Task: estimate the r²SCAN result for ReTcO6 [Fm-3m, cubic].
Answer: EFG Vzz (Re) 0.00 ×10²¹ V/m², EFG Vzz (Tc) 0.00 ×10²¹ V/m², EFG Vzz (O) 4.59 ×10²¹ V/m², asymmetry parameter of the electric field gradient at O 0.00, absolute value of eQV_zz/h at the oxygen nucleus 2.84 MHz and highest ν_NQR(O) 0.853 MHz